r2SCAN gives Lu₂O₅C(110) surface in C2/c (remark: may be polar) a surface energy γ of 1.20 J/m^2.

r2SCAN+rVV10 predicts that the (122) surface of LiRh8CuIn10 in P4/m has a surface energy γ of 1.30 J/m^2.

r2SCAN+rVV10 gives Be₄ZnSe₅(312) surface in I4̄ a surface energy γ of 0.67 J/m^2.

r2SCAN predicts that AgNaCl₂(101̄7) surface in R3̄m has a surface energy γ of 0.29 J/m^2.

r2SCAN predicts that the (011) surface of Zr2Ge3 in Pmmn has a surface energy γ of 1.31 J/m^2.

r2SCAN gives V₂Ba₂Te₂O₁₁(001) surface in P2₁/m a surface energy γ of 0.48 J/m^2.

r2SCAN gives the (312) surface of InGa4N5 in I-4 a surface energy γ of 1.88 J/m^2.

r2SCAN gives ZrHf₄Pb₅O₁₅(011̄5) surface in R3m a surface energy γ of 1.21 J/m^2.